| crystal | space group | method | result |
|---|---|---|---|
| orthorhombic Ta2Bi2CaO9 | - | r²SCAN | rms displacement along one axis at 0 K (Ca) 0.047 Å; rms displacement along one axis at 0 K (Bi) 0.033 Å; rms displacement along one axis at 0 K (Ta) 0.027 Å; rms displacement along one axis at 0 K (O) 0.058 Å |
| BiYO3 | R3c | r²SCAN | rms displacement along one axis at 0 K (Y) 0.036 Å; rms displacement along one axis at 0 K (Bi) 0.033 Å; rms displacement along one axis at 0 K (O) 0.061 Å |